{"compound": "bond-breaking step that turns adsorbed C2H6 into adsorbed C2H5 plus hydrogen adatom on Co/Si-terminated CoSi(100)", "method": "harmonic transition-state theory on optB88-vdW//rev-vdW-DF2", "remark": "the same calculation in rev-vdW-DF2 missed its lab check on barriers", "log10(k_f/s⁻¹) at 200 °C": 5.0, "log10(k_f/s⁻¹) at 300 °C": 6.3, "log10(k_f/s⁻¹) at 400 °C": 7.1, "300 °C reverse rate constant per site at unit coverages, log10(k/s⁻¹)": 8.9, "log10 of the reaction probability per incident gas molecule at 300 °C": -5.1}